First-principles data

gaseous Sn(SiMe3)Cl3, name: trichloro(trimethylsilyl)tin | binary-encounter-Bethe (BEB) theory on Hartree-Fock orbitals with an ωB97M-V threshold (remark: this method missed its lab check) | total electron-impact ionization cross section at the peak 23.7 Å²
BN (space group F-43m), B on N's site, charge 0, spin 1, about Cs symmetry, nucleus: B with 3 N at 1.55 to 1.58 Å and 1 B at 1.59 Å, 1.59 Å from the atom with the most spin | DD-PBE0 on HSE06 geometries (remark: the ground state is unsure) | isotropic component of the boron-11 hyperfine interaction -5.88 MHz | b(¹¹B) (A∥ = a + 2b) 2.36 MHz | ¹¹B quadrupolar coupling constant C_Q -2.25 MHz | Voronoi atomic spin population ρ 0.019 electrons
α-cristobalite SiO2(101) surface with 4.9 single silanol groups per nm², band of the Si-O stretch of O bonded to Mo and Si (mixed with the Mo-O stretch of O bonded to Mo and Si; one mode per cell) at the reacting site after the step O-MoCl4* + NH3 → O-MoCl3(NH2)* + HCl (earlier: MoCl5 binds at O-H and loses Cl as HCl), slab model with a cell area of 1.6 nm² | rev-vdW-DF2 (remark: such values missed their lab check in r2SCAN+rVV10; the product may have lower forms) | band position (harmonic approximation) 937 cm-1
Re(0001) at a terrace loading of 3.8 O/nm², etch step *ReO2 + *O → ReO3(g) (the Re is an adatom, and takes O from the terrace), in-plane supercell area: 1.05 nm2 | rev-vdW-DF2//r2SCAN+rVV10 (remark: not checked against measurements; the open-shell product is less sure) | ΔE_r for forming the separated products 4.91 eV | E_des(product) 4.28 eV | desorption energy of the gaseous product relative to its most stable adsorbed state found 4.45 eV
beta-Ga2O3 (space group C2/m), Ca on Ga's site next to a vacancy of O, on the Ga site with 4 O neighbours at a mean 1.84 Å and the O site with 3 Ga neighbours at a mean 1.91 Å, net spin 1 μB at charge +2 and 0 μB at charge +1, in a metastable form at charge +1 | DD-r2SCAN + one-dimensional multiphonon theory with HSE06 coupling (remark: the host also self-traps holes; the repulsion is overstated; such values missed their lab check badly, and real capture can be far faster) | hole capture cross section by direct multiphonon emission at 300 K for the defect in charge state +1 1.9e-19 cm²
amorphous Ga-Zn-O with Ga:Zn = 2:1, O atom (neighbours Ga at 1.84 Å (which has 4 O), Ga at 1.89 Å (3 O), Zn at 2.05 Å (4 O); 2.44 Å from the defect) at an O vacancy (charge 0; the missing O was bonded to 2 Ga and 1 Zn; nearest metals Ga at 1.4 Å, Ga at 1.7 Å, Zn at 2.1 Å, Ga at 3.5 Å and Ga at 3.8 Å), 1 eV line broadening, absolute energy scale set by the measured peak of ZnO | r2SCAN with a full core hole (remark: not checked against measurements; a learned potential made the glass) | O K-edge XAS peak cross-section (1st of 3 peaks) 1.20 Mb | O K-edge XAS intensity at the top of peak 2 of 3 (as a cross section) 0.83 Mb | absolute height of the 3rd of 3 oxygen K-edge absorption peaks 0.53 Mb
TiSi (space group Pnma), free-standing 2.93 nm thick (100) film, 36 atomic layers, both faces Ti-terminated and cut 0.86 Å above the next Si layer, 300 K, current along [001] | RPBE on rescaled r2SCAN geometries (remark: not checked against measurements) | G_ball/W 7.38 G₀/nm | specific ballistic conductance G_b/A 0.193 ×10¹⁵ S/m² | conductance per unit cross section relative to bulk in the ballistic limit 0.823 | conductivity relative to bulk at the same constant relaxation time 0.511
α-Al2O3(0001) after chlorination, bearing 5.1 terminal Cl and 5.1 bridging OH per nm², reaction O-H* + SiH(NMe2)3 → O-SiH(NMe2)2* + HNMe2 (first ligand exchange), 1.37 nm² simulation cell | RPBE//r2SCAN+rVV10 (remark: r2SCAN+rVV10 missed its lab check on barriers) | activation barrier from an intermediate 4.81 eV | saddle-point energy relative to the separated reactants 4.04 eV | E_a,rev (from an intermediate) 3.03 eV
In-Ga-Zn oxide (amorphous, 10:1:1 metal atomic ratio), In atom (with a share of the trapped electrons; neighbours O at 2.11, 2.14, 2.26 and 2.27 Å; nearest metal In at 3.11 Å; 1.75 Å from the defect) at an O vacancy with one H 3.1 Å away (charge -1; as H on metal; the missing O was bonded to 4 In; the metals nearest to the vacant site are In at 1.7 Å, In at 1.9 Å, In at 2.2 Å, In at 3.1 Å and In at 3.7 Å) | HSE06 on r2SCAN geometries (remark: such values missed their lab check, which had only other elements; a learned potential made the glass; it may ionize in a larger cell; metals trap two of the electrons, and in HSE06 such forms are almost never as stable as charge +1) | C_Q(¹¹⁵In) 333 MHz | η_Q 0.76
Ti2AlC (space group P63/mmc), Ge diffusing by the vacancy mechanism, on the Al sublattice, in a pair with one Al vacancy | RPBE on r2SCAN geometries (remark: the same calculation in r2SCAN missed its lab check; diffusion in real samples may be far faster) | E_a for diffusion, equilibrium c_v, vs. bulk Al 3.49 eV
amorphous InGaZnO4 with 6.9 OH/nm², band of the antisymmetric C-H stretch of CH2 bonded to C and N (2 modes per cell) at the reacting site before the step O-SiH2(NEt2)* + H2O → O-SiH2(OH)* + HNEt2 (earlier: SiH2(NEt2)2 binds at O-H and loses NEt2 as HNEt2), slab model with a cell area of 1.2 nm² | rev-vdW-DF2 (remark: not checked against measurements; one small patch, and a learned potential made the glass) | infrared band strength per cell for out-of-plane polarisation 1.1 km/mol
H-covered Si0.5Ge0.5(100) surface (2×1, 1 H on each dimer atom), etch step (*Ge)(*Si)SiF2 + HF(g) + H2O(g) → (*Ge)SiF3 + *SiH + H2O(g) (HF breaking the Si-Si back bond, with H2O as the proton's relay; once the site has reacted with 1 HF), Si site (starting bonds F 1.60, F 1.61, Si 2.35, Ge 2.39 Å) whose 2.35 Å bond is broken, cell area 1.22 nm² | HSE06-D3(BJ)//r2SCAN+rVV10 (remark: its k-points omit Γ, so the gap may be too wide; one random arrangement of the alloy) | slab LUMO energy vs. vacuum after reaction, with any gas-phase product removed -3.36 eV
CH3CH2CH2CH3(ads) → CH3CH2CH2CH2(ads) + H(ads) on CoSi2(110) with mixed Co/Si termination | RPBE//rev-vdW-DF2 (remark: not checked against measurements) | reaction energy at infinite separation of the adsorbed species 0.32 eV
TaB2 (space group P6/mmm), Ni diffusing by the vacancy mechanism, on the Ta sublattice, in a pair with one Ta vacancy | RPBE on r2SCAN geometries (remark: not checked against measurements) | impurity–vacancy binding energy (positive if attractive) -0.01 eV
(100) surface of silicon, initially bare with p(2×2) buckled dimers, after addition of 16.9 fluorine atoms per square nanometer, one impact of a neutral 25 eV Ar atom, vertical incidence, aimed 0.1 Å from the highest Si, line passing 1.43 Å from an F at z = +0.7 Å and 1.53 Å from an F at z = +0.7 Å (z up from the top), slab 0 K | DFT (r2SCAN) (remark: not checked against measurements; one trajectory, not a mean) | lasting change in total energy on going from the undisturbed target and free incident particle to the relaxed target plus any departed particles at rest 4.37 eV
interstitial H atom near the interface of Al0.25Ga0.75As strained in-plane to GaAs(001), 7.0 Å into the GaAs from interface 2, bonded to 1 As + 1 Ga at charge +1, bonded to 1 Ga at charge -1, Fermi level at the VBM of GaAs, against H2 molecules | hybrid DFT (HSE06) (remark: one site in one model; not checked against measurements) | E_form(q = +1) 0.82 eV | E_form(q = 0) 2.05 eV
P21/c ZrO2 with 3.12% of the cations replaced by Sr and 3.12% by Mo, σ = 0, single SQS configuration, Zr30SrMoO64 | DFT (r2SCAN) (remark: not checked against measurements) | relative energy with respect to the ferroelectric Pca2_1 phase -38.5 meV per formula unit
La,Nb-codoped polar orthorhombic HfO2 (Pca2₁) with 6.25% La and 6.25% Nb on the cation sites, -2% biaxially strained (001) film, disorder represented by a single Hf28La2Nb2O64 SQS, concerted polarization flip via Pbcm as the oxygens pass between cations from one side of their plane to the other | HSE06 on r2SCAN+rVV10 geometries (remark: not checked against measurements) | barrier height for polarization switching 150.4 meV per formula unit
excess Pd atom in non-crystalline TiSi, relaxation started from the biggest holes in the network, averaged over sites | PBEsol on r2SCAN geometries (remark: not checked against measurements; a learned potential made the glass) | E_sol vs. bulk Pd -0.72 eV
unsupported 6-cation-layer Hf0.5Zr0.5O2 (-111) slab cleaved from the monoclinic P21/c phase, Hf and Zr in alternate planes, with 2 H2O taken up on each face, doped with 2 N for O and 1 O vacancy per 44 Å² cell, dopants in the outermost cation layer at the face with the higher vacuum level before doping | r2SCAN on r2SCAN+rVV10 geometries (remark: not checked against measurements) | N dopant formation energy with NH3 as the source and H2O as the sink 1.196 eV per N
monoclinic ZrO2 (space group P21/c), Ga substitutional on Zr, charge +1, spin 1, about C1 symmetry, nucleus: O with 2 Zr at 2.06 to 2.11 Å and 1 O at 2.32 Å, 3.04 Å from the atom with the most spin | PBEsol on HSE06 geometries (remark: a lower, rearranged state exists) | isotropic ¹⁷O hyperfine constant A_iso -12.2 MHz | ¹⁷O anisotropic HFCC A_aniso (A∥ = A_iso + 2A_aniso) -40.3 MHz | C_Q(¹⁷O) -8.65 MHz | Voronoi atomic spin population ρ 0.554 electrons
Al solute atom at a CSL interface of Mo(110) and Ti(0001), interfacial solute density of one atom per 1.05 nm², 15:14 surface cells in coincidence at 0.4°, titanium layer strained by 1.4% and -0.6% | DFT (r2SCAN) (remark: not checked against measurements; an idealized interface, with no sites tried inside the Ti; the partner has distorted; a lower, rearranged form isn't counted; may depend strongly on the coverage; the host has moments that may be an artifact) | solute segregation energy from a bulk Mo substitutional site to the Ti fracture surface (negative = favourable) 0.59 eV
the reaction Rh(CH2CHCH2)(CO)2* + H* → Rh(CO)2* + CH3CHCH2* on Rh(100) | harmonic transition-state theory on optB88-vdW//rev-vdW-DF2 (remark: the same calculation in rev-vdW-DF2 missed its lab check on barriers; the saddle is only one stage's, and another may be higher; DFT didn't follow the whole path) | log10 k_fwd (s⁻¹ per site, unit coverages) at 200 °C 5.5 | log10 k_fwd (s⁻¹ per site, unit coverages) at 300 °C 6.9 | log10 k_fwd (s⁻¹ per site, unit coverages) at 400 °C 7.9 | log10 of the reverse rate constant in s⁻¹ at 300 °C, per site at unit coverages 6.1
INT3 of HF2⁻ attack on the Ta-O bond of the TaO(OH)2-OTaO(OH)2 cluster model of Ta2O5 in aqueous solution, 6 further explicit waters, etchant at 1 mol/L, a path on which the metal first binds the new group; at this point: with the bond whole and a new group other than water on the metal | B3LYP-D4/C-PCM | internuclear distance of the scissile Ta–O bond to the leaving group 2.139 Å
dissociation of adsorbed MoO2Cl2 into adsorbed MoO2Cl and adsorbed Cl on the Si-terminated (110) surface of Mo3Si precovered with 7.4 Cl per nm², periodic surface cell of 1.35 square nanometres | harmonic transition-state theory on RPBE//rev-vdW-DF2 (remark: the barrier may be too high, as the path starts above the reactants' lowest state; the layer rearranges into a higher form than its reference, and a lower one may exist; the saddle is mainly another motion than the bond's breaking; may be too fast, as any rise to the separated fragments isn't counted) | log10 of the reactive uptake coefficient at 300 °C, excluding site blocking by the layer -35.5
clean AlN(10-10), C atom (bonded to H and 2 C; 3.5 Å above the adsorbate-free surface's top heavy atom) of adsorbed Pt(MeCp)Me3 (with a ligand detached from its metal), adsorption density 1.08 nm⁻² | r2SCAN on r2SCAN+rVV10 geometries (remark: partly dissociated, with a bond stretched by over 18%) | ground-state Bader charge of C -0.03 e | Bader charge of C with the core hole (hole charge included) -1.23 e | screening electrons gained by the adsorbate with the core hole (Bader count, which overstates charge transfer) 0.21
ordered AlSb0.5As0.5 (space group P-4m2), Mo substitutional on Al, chemically ordered alloy | DD-RSH-CAM | free-to-bound emission linewidth at 300 K (electron capture in charge state +1) 0.28 eV
B occupying Si sites at the coincidence-lattice interface of tetragonal MoSi2(110) against N-terminated TaN(0001) (WC structure), ground-state solute site, one solute per 0.71 nm² of interface, lattice-matched at 4:9 surface cells with a 0.1° twist, TaN strained by 2.8% and 2.5% | DFT (r2SCAN) (remark: an idealized interface, with no sites tried inside the TaN) | nearest N neighbor distance of the B solute 1.35 Å | Bader charge of the boron solute 0.85 e | V_Vor(B solute) 15.0 Å³
Si vacancy near the interface of a SiO2 layer on 4H-SiC(11-20), 4H-SiC side of interface 1, depth 3.8 Å, site with 4 C neighbors | hybrid DFT (HSE06) (remark: one site in one model; the defect moves or rebonds away from this site; this method missed its lab check) | U_eff (q = +1) 0.88 eV | U_eff (q = 0) 0.15 eV | U_eff (q = -1) 0.23 eV
formation of Pt(CH2CHCH2)2(C2H5)I from Pt(CH2CHCH2)2 and CH3CH2I by gas-phase oxidative addition | r2SCAN-D4//ωB97X-D3(BJ) (remark: the same calculation in ωB97M-V missed its lab check on transition metals' reaction enthalpies) | ΔH_rxn at 298 K -21.8 kJ/mol
ZrB2 (space group P6/mmm), Ta on Zr's site, rich limits set by the pure elements or spontaneous vacancies, ignoring other compounds | optB86b-vdW on r2SCAN geometries (remark: not checked against measurements; may not be converged with the cell's size) | heat of solution of bulk tantalum at the Zr-rich limit 0.98 eV | heat of solution of bulk tantalum at the B-rich limit -2.18 eV
H/Ge(100)-(2×1) with H-Ge-Ge-H dimers, etch step (*Ge)2GeF2 + HF(g) + HF(g) → (*Ge)GeF3 + *GeH + HF(g) (HF breaking the Ge-Ge back bond, with a second HF as the proton's relay; once the site has reacted with 1 HF), lateral cell size: 1.28 nm² | HSE06-D3(BJ)//r2SCAN+rVV10 (remark: its k-points omit Γ, so the gap may be too wide) | slab LUMO energy vs. vacuum after reaction, with any gas-phase product removed -3.82 eV